First-principles data

Q: What does Boltzmann equation in r²SCAN+rVV10 give for CsIn5Te8 in P2 (temperature: 300)?
A: The average lattice thermal conductivity at 300 K from the Boltzmann transport equation with r2SCAN is 0.87 W/(m·K), the lattice contribution to the thermal conductivity along the least conducting axis at 300 K, calculated by solving the BTE with the r²SCAN functional is 0.34 W/(m·K), the ratio of κL in the most conductive direction to that in the least conductive at 300 K (Boltzmann transport, r²SCAN) is 3.42, the average relative linewidth ⟨Γ/ω⟩ at 300 K from the r2SCAN phonon Boltzmann equation is 2.15 % and the r2SCAN BTE coherent share of κ_lat at 300 K is 12.20 %.